When N2OTi2 (#15) is calculated with r²SCAN, the ΔEf is -2.08 eV atom⁻¹.

When LiRuY2 (#123) is calculated with r2SCAN+rVV10, the ΔEf is -0.21 eV atom⁻¹.

When AlNiPt2 (#123) is calculated with r²SCAN, the ΔEf is -0.71 eV atom⁻¹.

We ran r²SCAN on Cu2LiP2Y (#164) and found that its ΔEf is -0.91 eV atom⁻¹.

When Pb2CdI6 (P-31m) is calculated with r2SCAN+rVV10, the ΔEf is -0.71 eV atom⁻¹.

When Ba3Nb8O13 (#47) is calculated with r2SCAN+rVV10, the ΔEf is -2.73 eV atom⁻¹.

We ran r²SCAN on Li2NiSi3 (#194) and found that its ΔEf is -0.34 eV atom⁻¹.

When Al2MgSi2 (#164) is calculated with r²SCAN, the ΔEf is -0.02 eV atom⁻¹.

When Bi2CsPd3 (#191) is calculated with r2SCAN+rVV10, the ΔEf is -0.22 eV atom⁻¹.

When Ca4N4Si (#218) (spin-paired calculation) is calculated with r²SCAN, the ΔEf is -1.21 eV atom⁻¹.

When AgTaO3 (R-3c) is calculated with r2SCAN+rVV10, the ΔEf is -2.27 eV atom⁻¹.

When Mg3Cu5As4 (P4mm) is calculated with GGA-PBE, the ΔEf is -0.25 eV atom⁻¹.

We ran GGA-PBE on IrZn2Ga (F-43m) and found that its ΔEf is -0.09 eV atom⁻¹.

When BeI4Sn (#8) is calculated with HSE06+D3, the ΔEf is -0.51 eV atom⁻¹.

When B2Ir2Os (#139) is calculated with DFT-LDA, the ΔEf is -0.02 eV atom⁻¹.

When silver tetrathiotungstate (#121) is calculated with r²SCAN, the ΔEf is -0.38 eV atom⁻¹.

We ran r2SCAN+rVV10 on N2NbO2Ta (#2) and found that its ΔEf is -2.15 eV atom⁻¹.

We ran r²SCAN on Tb2Mg3Ni2 (Cmmm) and found that its ΔEf is -0.27 eV atom⁻¹.

When PPt5Tl (#123) is calculated with r²SCAN, the ΔEf is -0.29 eV atom⁻¹.

We ran r2SCAN+rVV10 on K2La6Te7 (#225) and found that its ΔEf is -1.55 eV atom⁻¹.

We ran r²SCAN on Mo5N6 (P63/mcm) and found that its ΔEf is -0.59 eV atom⁻¹.

We ran r2SCAN+rVV10 on CuAlHfSe4 (I-4) and found that its ΔEf is -0.90 eV atom⁻¹.

We ran r2SCAN+rVV10 on Al3LiNiRe (#99) and found that its ΔEf is -0.27 eV atom⁻¹.

We ran r²SCAN on CsCl-type thorium monoselenide and found that its ΔEf is -1.55 eV atom⁻¹.

When potassium iodate (#1) is calculated with r²SCAN, the ΔEf is -1.03 eV atom⁻¹. Measurements on it find a formation enthalpy of -501.4 kJ/mol, or -1.039 eV/atom (298 K).

When GaO12Ti4V (#1) is calculated with r2SCAN+rVV10, the ΔEf is -3.02 eV atom⁻¹.

When ThCu4Al8 (I4/mmm) is calculated with r²SCAN, the ΔEf is -0.30 eV atom⁻¹.

When Ca2ScPt5B2 (P4/mbm) is calculated with r²SCAN, the ΔEf is -0.79 eV atom⁻¹.

When CaZnSi (P-6m2) is calculated with r²SCAN, the ΔEf is -0.49 eV atom⁻¹.

When Mg4O12Pb3Ti (#1) is calculated with r2SCAN+rVV10, the ΔEf is -2.19 eV atom⁻¹.

When Sc2Ti8As11 (P-6m2) is calculated with r²SCAN, the ΔEf is -1.06 eV atom⁻¹.

We ran r2SCAN+rVV10 on Bi2Nb3Rh2 (#139) and found that its ΔEf is -0.12 eV atom⁻¹.